{"compound": "Tl2TbDySe4", "space_group": "P2/m", "method": "r2SCAN+rVV10 shifted to the HSE06 gap", "n∞": 2.73, "high-frequency dielectric constant": 7.46, "optical constant n at 589 nm": 2.98, "birefringence in the long-wavelength limit": 0.090, "double refraction for 589 nm light": 0.116, "direct optical absorption onset E_onset at 1 μm⁻¹ [eV]": 2.87}